| formula | space group | system | theory | remark | result |
|---|---|---|---|---|---|
| MgCd2ZnO4 | P3m1 | - | GGA-PBEsol | - | average volume per atom 14.0 Å^3/atom |
| beta1-ZnPd | - | uniaxial strain ε = -1% along [100] | GGA-PBEsol | without LO-TO splitting | highest optical phonon frequency at Γ 216 1/cm |